Simulation summary

HSE predicts that interstitial H near the HfO₂–GaAs(001) interface (Ga-terminated GaAs) (0.7 Å into the amorphous HfO2 from interface 2, the lower cation-terminated (001) face of GaAs against HfO2, bonded to 1 O at charge +1, bonded to 1 O at charge -1) (remark: one site in one model; shallow levels aren't counted) has a q (E_VBM ≤ E_F ≤ E_CBM, GaAs) of 1 e. HISS gives an As vacancy with added F near the interface of Al2O3 on As-terminated GaAs(001) (0.7 Å into the GaAs from interface 1, the upper As-terminated (001) face of GaAs against Al2O3) (remark: one site in one model; shallow levels aren't counted; its depth differs with its charge) a q (E_VBM ≤ E_F ≤ E_CBM, GaAs) of 0.00 e.